formula & system & theory & remark & change in adsorption energy relative to the clean surface (positive = weaker binding) [eV] \\
\hline
C2H5 adsorbed on Mo(110) precovered with 2.9 (CH3)3CN per nm² & 1.75 nm² cell & optB88-vdW//rev-vdW-DF2 & the same calculation in rev-vdW-DF2 missed its lab check on clean surfaces; the clean surface's cell may differ in width & 0.27 \\